DFT results

formula, symmetry, theory, result
cubic Au6 Ca4 Pd7, Im-3m, r²SCAN, unscreened plasma energy of free electrons 4.13 eV; lowest plasmon 8.87 eV; plasmonic quality −ε1/ε2 at 633 nm 0.08; sunlight absorbed by an opaque piece 43 %; daylight through a 10 nm film 32 %; mean interband ε2 from 800 to 2500 nm 28
tetragonal Al2 Au2 Nd1, P4/nmm, r²SCAN, unscreened plasma energy of free electrons 5.27 eV; least unscreened plasma energy over polarisations 4.34 eV; lowest plasmon 12.44 eV; plasmonic quality −ε1/ε2 at 633 nm 0.40; sunlight absorbed by an opaque piece 39 %; daylight through a 10 nm film 39 %
tetragonal Au1 Rh1 Y2, P4/mmm, r²SCAN, unscreened plasma energy of free electrons 6.06 eV; lowest plasmon 11.30 eV; plasmonic quality −ε1/ε2 at 633 nm 0.53; sunlight absorbed by an opaque piece 39 %; daylight through a 10 nm film 48 %; width of hyperbolic range 0.00 eV
C16 Zr2Ni, I4/mcm, r²SCAN, unscreened plasma energy of free electrons 3.05 eV; least unscreened plasma energy over polarisations 2.67 eV; lowest plasmon 16.88 eV; plasmonic quality −ε1/ε2 at 633 nm 0.48; sunlight absorbed by an opaque piece 34 %; daylight through a 10 nm film 22 %